DFT results

| Crystal | Theory | Remark | E_m(Cl_Ir–V_Ir) along [1-10] [eV] | E_m(Cl_Ir–V_Ir) along [11-4] [eV] | Activation energy for migration of the Cl interstitial or interstitialcy along [1-10] [eV] | Activation energy for migration of the Cl interstitial or interstitialcy along [11-4] [eV] |
|---|---|---|---|---|---|---|
| Cl diffusion along the Σ9 (221)[1-10] symmetric tilt grain boundary in fcc Ir | DFT-r2SCAN | this method missed its lab check | 2.21 | 2.52 | 0.53 | 2.53 |